According to transition-state theory on optB88-vdW//r²SCAN+rVV10, HfCl4 adsorbed on a full inhibitor layer of (dimethylamino)trimethylsilane (bound by SiMe3(NMe2) + H* → SiC3H9* + C2H7N; 2.7 per nm²), less one molecule per cell, on a-Al2O3 slab with 7.2 surface OH per nm² (slab cell with a surface area of 1.11 nm²) (remark: not checked against measurements; one patch of a glass that a learned potential made; the slab has a lower form; with estimated vibrations) has a kB T² d ln k_des/dT for molecular desorption at 250 °C of 1.89 eV, a base-10 logarithm of the rate constant for desorption of the intact molecule in s⁻¹ at 150 °C of -4.1, a base-10 logarithm of the rate constant for desorption of the intact molecule in s⁻¹ at 250 °C of 0.2 and a base-10 logarithm of the rate constant for desorption of the intact molecule in s⁻¹ at 350 °C of 3.1. At the DFT-HSE06 level, N(O)-B(Si) in alpha-quartz silica in P3_221 (charge -1, spin 1/2, about C1 symmetry, nucleus: O with 1 B at 1.47 Å and 1 Si at 1.58 Å, 2.42 Å from the atom with the most spin) shows a ¹⁷O principal hyperfine coupling constant (smallest in magnitude) of -16.7 MHz, a ¹⁷O HFC principal value Aii (second largest in magnitude) of -16.9 MHz, a ¹⁷O principal hyperfine coupling constant (largest in magnitude) of -34.9 MHz and a core spin-polarisation contribution to A_iso(¹⁷O) of 4.42 MHz. According to r²SCAN-D4//PBE0-D3(BJ), the gas-phase reaction AuMe(PH3) → AuMe + PH3 (remark: this method missed its lab check) has a bond-breaking enthalpy at 298 K of 149.4 kJ mol⁻¹. At the rev-vdW-DF2 level, C2H5* → CH3* + CH2* on the Si-terminated TiSi(210) surface (b < c < a) (remark: not checked against measurements) shows a ΔrE for separately adsorbed species of -0.02 eV.